* the second intermediate in the aqueous cleavage of the Si-O bond of SiF3-OSiH3 (a cluster model of SiO2) by HF, 1 further explicit water, etchant at 1 mol/L, associative path; at this point: adduct: B3LYP-D4/C-PCM (remark: a structure keeps a stray imaginary mode) Si–O_LG distance (LG: leaving group) 1.853 Å
* silicon-doped GaAlAs2 (P-4m2) with [Si_Al] = 1.4×10²¹ cm⁻³ (12.5% of that sublattice), ordered alloy, periodic neutral dopants on -42m-symmetry sites, pristine r2SCAN cell: DFT-r2SCAN (remark: not checked against measurements) average first-shell distance around silicon 2.397 Å, Si off-centering distance 0.00 Å, mean NN distance d_NN of the replaced atom (undoped host) 2.454 Å
* formation of CH3SiHClSi(CH3)2CH3 from Si(CH3)4 and SiHCl via gas-phase insertion: r²SCAN-D4//ωB97X-D3(BJ) ΔH of reaction at 298 K -207.1 kJ mol⁻¹
* interstitial O near the a-HfO2/a-Al2O3 interface, 0.9 Å from interface 2 in a-Al2O3, bonded to 2 O for q = +2 and to 2 Al + 2 Hf for q = -2: HISS (remark: one site in one model; the defect moves or rebonds away from this site; not converged with the cell's size; the same calculation in HSE06 missed its lab check) (0/-2) charge transition level above the a-HfO2 VBM 2.15 eV